First-principles data

ωB97M(2)//PBE0-D3(BJ) run on gas-phase reaction SeH(SH) → SeH + SH (remark: not checked against measurements) finished: BDE at 298 K = 235.9 kJ mol⁻¹
PBE0-D3(BJ) run on the gas-phase reaction AlMe2(NMe2) → AlMe2 + NMe2 (remark: not checked against measurements) finished: BDE at 298 K = 376.2 kJ mol⁻¹, entropy change of the reaction at 298 K and 1 bar = 187 J/(mol K)
ωB97M(2)//PBE0-D3(BJ) run on gas-phase reaction Ru(OAc)2 → Ru(OAc) + OAc (remark: not checked against measurements) finished: BDE at 298 K = 469.9 kJ mol⁻¹
PBE0-D3(BJ) run on gas-phase reaction WCl2(NMe2)4 → WCl2(NMe2)3 + NMe2 (remark: not checked against measurements) finished: BDE at 298 K = 170.6 kJ mol⁻¹, entropy change of the reaction at 298 K and 1 bar = 207 J/(mol K)
ωB97M(2)//PBE0-D3(BJ) run on gas-phase reaction Cu(acac)(CO) → Cu(acac) + CO, acac: acetylacetonato (remark: this method missed its lab check) finished: BDE at 298 K = 172.8 kJ mol⁻¹
r²SCAN-D4//PBE0-D3(BJ) run on gas-phase reaction ZrF4(NHMe2) → ZrF4 + HNMe2 (remark: not checked against measurements) finished: BDE at 298 K = 106.2 kJ mol⁻¹
ωB97M(2)//PBE0-D3(BJ) run on gas-phase reaction Be(NEt2)2 → Be(NEt2) + NEt2 (remark: not checked against measurements) finished: BDE at 298 K = 429.0 kJ mol⁻¹
PBE0-D3(BJ) run on gas-phase reaction TaCl4(NHtBu) → TaCl4 + NHtBu (remark: not checked against measurements) finished: BDE at 298 K = 318.7 kJ mol⁻¹, entropy change of the reaction at 298 K and 1 bar = 190 J/(mol K)
CCSD(T)//PBE0-D3(BJ) run on gas-phase reaction Si(SiH3)F3 → Si(SiH3)F2 + F finished: BDE at 298 K = 668.6 kJ mol⁻¹
ωB97M-V//PBE0-D3(BJ) run on the gas-phase reaction SnMe3I → SnMe3 + I finished: BDE at 298 K = 285.9 kJ mol⁻¹, reaction Gibbs free energy at 298 K and 1 bar = 247 kJ mol⁻¹, reaction Gibbs free energy at 500 K and 1 bar = 219 kJ mol⁻¹, reaction Gibbs free energy at 700 K and 1 bar = 192 kJ mol⁻¹
r²SCAN-D4//PBE0-D3(BJ) run on gas-phase reaction PH2(OiPr) → PH2 + OiPr (remark: not checked against measurements) finished: BDE at 298 K = 306.3 kJ mol⁻¹
r²SCAN-D4//PBE0-D3(BJ) run on the gas-phase reaction Ir(hfac)(chd) → Ir(chd) + hfac, chd: 1,3-cyclohexadiene, hfac: hexafluoroacetylacetonato (remark: not checked against measurements) finished: BDE at 298 K = 529.1 kJ mol⁻¹
ωB97M(2)//PBE0-D3(BJ) run on the gas-phase reaction Cu(thd) → Cu + thd, thd: 2,2,6,6-tetramethyl-3,5-heptanedionato (remark: not checked against measurements) finished: BDE at 298 K = 358.3 kJ mol⁻¹
PBE0-D3(BJ) run on gas-phase reaction FeCpMe(CO)2 → FeMe(CO)2 + Cp (remark: not checked against measurements; a ground state's spin is unsure) finished: BDE at 298 K = 332.3 kJ mol⁻¹, entropy change of the reaction at 298 K and 1 bar = 260 J/(mol K)
r²SCAN-D4//PBE0-D3(BJ) run on gas-phase reaction Cu(iPr-fmd) → Cu + iPr-fmd, iPr-fmd: N,N'-diisopropylformamidinato (remark: not checked against measurements) finished: BDE at 298 K = 257.9 kJ mol⁻¹
r²SCAN-D4//PBE0-D3(BJ) run on the gas-phase reaction Mo(NtBu)2(StBu)2 → Mo(NtBu)2(StBu) + StBu (remark: not checked against measurements) finished: BDE at 298 K = 336.2 kJ mol⁻¹
ωB97M(2)//PBE0-D3(BJ) run on gas-phase reaction GeCl2(OH)2 → GeCl2(OH) + OH (remark: not checked against measurements) finished: BDE at 298 K = 424.3 kJ mol⁻¹
PBE0-D3(BJ) run on gas-phase reaction BF2(OH) → BF2 + OH (remark: not checked against measurements) finished: BDE at 298 K = 612.1 kJ mol⁻¹, entropy change of the reaction at 298 K and 1 bar = 158 J/(mol K)
ωB97M-V//PBE0-D3(BJ) run on the gas-phase reaction Fe(tfac)3 → Fe(tfac)2 + tfac, tfac: trifluoroacetylacetonato (remark: not checked against measurements; a ground state's spin is unsure) finished: BDE at 298 K = 210.8 kJ mol⁻¹, reaction Gibbs free energy at 298 K and 1 bar = 149 kJ mol⁻¹, reaction Gibbs free energy at 500 K and 1 bar = 104 kJ mol⁻¹, reaction Gibbs free energy at 700 K and 1 bar = 59 kJ mol⁻¹
r²SCAN-D4//PBE0-D3(BJ) run on gas-phase reaction Ti(NMe2)4(thf) → Ti(NMe2)4 + THF, thf: tetrahydrofuran (remark: not checked against measurements; a ligand is only loosely held) finished: BDE at 298 K = 18.9 kJ mol⁻¹
r²SCAN-D4//PBE0-D3(BJ) run on gas-phase reaction AsCl2(SMe) → AsCl2 + SMe (remark: not checked against measurements) finished: BDE at 298 K = 234.2 kJ mol⁻¹
ωB97M-V//PBE0-D3(BJ) run on gas-phase reaction YCp2(NiPr2) → YCp2 + NiPr2 (remark: not checked against measurements) finished: BDE at 298 K = 363.2 kJ mol⁻¹, reaction Gibbs free energy at 298 K and 1 bar = 301 kJ mol⁻¹, reaction Gibbs free energy at 500 K and 1 bar = 256 kJ mol⁻¹, reaction Gibbs free energy at 700 K and 1 bar = 212 kJ mol⁻¹
r²SCAN-D4//PBE0-D3(BJ) run on the gas-phase reaction AsH2(iBu) → AsH2 + iBu finished: BDE at 298 K = 232.7 kJ mol⁻¹
CCSD(T)//PBE0-D3(BJ) run on gas-phase reaction VCp2 → VCp + Cp (remark: not checked against measurements) finished: BDE at 298 K = 508.0 kJ mol⁻¹